Crystal & Symmetry & Method & Result \\
\hline
Mg₂RuZn₃ & R3̄m & DFT (r2SCAN) & Ru 4d PDOS at EF (states/eV/Ru atom) 0.50; Zn 3d PDOS at EF (states/eV/Zn atom) 0.008 \\
Hf2Be17 & R-3m & DFT (r2SCAN) & Hf 5d PDOS at EF (states/eV/Hf atom) 0.44 \\
ScZr₂Zn₅ & I4/mmm & DFT (r2SCAN) & Sc 3d PDOS at EF (states/eV/Sc atom) 0.68; Zr 4d PDOS at EF (states/eV/Zr atom) 1.05; Zn 3d PDOS at EF (states/eV/Zn atom) 0.012 \\
ZrTiGa & P63/mmc & DFT (r2SCAN) & Zr 4d PDOS at EF (states/eV/Zr atom) 0.99; Ti 3d PDOS at EF (states/eV/Ti atom) 1.27; Ga 4s PDOS at EF (states/eV/Ga atom) 0.018; Ga 4p PDOS at EF (states/eV/Ga atom) 0.16 \\